DFT results

crystal & space group & case & method & remark & result \\
\hline
AgInBi & Imm2 & ε_[010] = -1%, uniaxial & WC & - & mean density of states in a window of roughly ±0.2 eV centred on E$_F$ 0.435 states/eV per atom; avg. Fermi velocity v$_F$ 9.203 10⁵ m/s \\
Fe$_2$Co$_3$Pt$_3$ & P4mm & - & LAK & - & mean density of states in a window of roughly ±0.2 eV centred on E$_F$ 0.543 states/eV per atom; DOS spin polarization near E$_F$ -47.77 %; maximum local spin moment 3.389 Bohr magnetons \\
Li2VScO4 & P2/m & - & GGA-PBE & - & mean density of states in a window of roughly ±0.2 eV centred on E$_F$ 0.332 states/eV per atom; DOS spin polarization near E$_F$ 100 %; maximum local spin moment 1.747 Bohr magnetons \\
Ca$_3$Pb & Pm$\bar{3}$m & - & AM05 & doubtful & mean density of states in a window of roughly ±0.2 eV centred on E$_F$ 0.293 states/eV per atom \\
SbAlP$_2$ & R3m & - & MS2 & - & mean density of states in a window of roughly ±0.2 eV centred on E$_F$ 0.065 states/eV per atom \\
InB$_2$P$_3$ & P3m1 & - & r²SCAN & - & mean density of states in a window of roughly ±0.2 eV centred on E$_F$ 0.202 states/eV per atom \\
Ta$_2$GeTe & Imm2 & biaxially strained by -1.5% in the (010) plane & TPSS & - & mean density of states in a window of roughly ±0.2 eV centred on E$_F$ 0.242 states/eV per atom; avg. Fermi velocity v$_F$ 3.660 10⁵ m/s \\
TaGeSi & P3$_2$12 & +2% (11$\bar{2}$0) biaxial strain, out-of-plane dimension fixed & GGA-PBE & - & mean density of states in a window of roughly ±0.2 eV centred on E$_F$ 0.403 states/eV per atom; strain energy per atom 16.27 meV per atom; mean in-plane stress σ$_∥$ (positive = tensile) 7.919 GPa \\
Au3Ag3Sn2 & Pmm2 & - & rSCAN & - & mean density of states in a window of roughly ±0.2 eV centred on E$_F$ 0.254 states/eV per atom \\
fluorite-type LaH2 & Fm-3m & - & GGA-PBEsol & - & mean density of states in a window of roughly ±0.2 eV centred on E$_F$ 0.315 states/eV per atom; avg. Fermi velocity v$_F$ 5.123 10⁵ m/s \\
ordered Sn$_{0.125}$Ge$_{0.875}$ & Amm2 & +2% [100] uniaxial strain, lateral dimensions fixed & GFN1-xTB (tight binding) & - & mean density of states in a window of roughly ±0.2 eV centred on E$_F$ 0.035 states/eV per atom; strain energy per atom 3.311 meV per atom; applied uniaxial stress (σ > 0 for tension) 2.002 GPa \\
LaSbRu$_2$O$_6$ & R32 & - & SCAN & doubtful: the run may have ended in a false, metastable or unconverged electronic or spin state & mean density of states in a window of roughly ±0.2 eV centred on E$_F$ 0.918 states/eV per atom; maximum local spin moment 0.000 Bohr magnetons \\